compound	system	method	remark	conduction band minimum below the vacuum level [eV]
TlI	sheet, +3% biaxial strain in its plane	PBE0@PBE	-	2.02
PtHfSSe₃	ultrathin sheet	HSE06@PBE	doubtful	4.60
Bi₄PbSnTe₈	ultrathin sheet	PBEsol+D3(BJ)	doubtful	5.22
CrCl₃	ultrathin sheet	GGA-PBE	-	4.92
Ge₂SSe	ultrathin sheet, uniaxially strained by +2% along a shortest lattice vector	LAK	doubtful	3.04
SnGeF₈	ultrathin sheet	r²SCAN	-	6.50
SiP	ultrathin sheet	PBEsol+D3(BJ)	-	4.11
WS2	sheet	GGA-PBE	-	3.87
BiAsSeTe₂	ultrathin sheet	WC	-	4.45
InBiTe₃	ultrathin sheet	PBE+D3(BJ)	doubtful	4.62
GeSe	ultrathin sheet	HSE	-	3.26
SnGeSb₄Se₈	ultrathin sheet	r²SCAN+rVV10	doubtful	5.43